Computed values

Task: estimate the PET-OMAD-S (machine-learned potential) result for bct tin (space group #139).
Answer: elastic stiffness coefficient c44 18.77 GPa and νH 0.428
Experimentally, Sn (I41/amd) has a Poisson's ratio of 0.342.

Task: estimate the GFN1-xTB (tight binding) result for orthorhombic AlAs3Ga2 (space group #44) (+0.8% isotropic strain within the (001) plane).
Answer: lowest Γ-point phonon frequency excluding acoustic modes (imaginary reported as negative) 61.60 cm-1

Q: What does DFT (PBEsol) give for B20 manganese monosilicide (+0.5% isotropic strain within the (001) plane)?
A: The electronic DOS in a window of about ±0.2 eV centered on the Fermi energy is 0.668 states/eV per atom, the spin polarization ratio near the Fermi energy is -40.65 %, the highest spin moment of any atom is 0.938 μB, the energy relative to the unstrained structure is 0.730 meV per atom and the mean biaxial stress (tension positive) is 2.230 GPa.
Experimentally, unstrained MnSi (cubic B20, P213) has an ordered moment of 0.4 μB (for Mn, helimagnetic ordered state).

Task: estimate the DFT (r2SCAN) result for Sr2CrO4 (space group Fmmm) (remark: not the ground state).
Answer: theoretical density 5.307 g/cm3, mean nearest-neighbor separation 2.093 Å, lattice parameter a 5.393 Å, cell parameter along the b axis 5.394 Å, c lattice constant 12.53 Å and average distance from the Cr site to its 6 nearest neighbors 1.923 Å

Q: What does WC+SOC give for B2 ruthenium aluminide?
A: The electronic DOS in a window of about ±0.2 eV centered on the Fermi energy is 0.741 states/eV per atom and the average band velocity magnitude at EF is 5.773 10⁵ m/s.

Q: What does DFT (PBEsol) give for trigonal GaInSb2 (space group #156) (remark: without LO-TO splitting)?
A: The highest phonon wavenumber at q = 0 (without LO–TO splitting) is 204 cm-1.

Task: estimate the DFT (PBE) result for tetragonal MgO2Zn (space group #123) (+3% biaxial strain in (001), no Poisson relaxation).
Answer: mean nearest-neighbor separation 2.145 Å, minimum first-shell coordination distance d_min of Mg 2.145 Å and maximum first-shell bond length around magnesium 2.214 Å

Task: estimate the MACE-MPA-0 (machine-learned potential) result for CoAuCu2Sn4 (space group P2/m) (-2% biaxial strain in the (001) plane).
Answer: volume 19.5 A^3/atom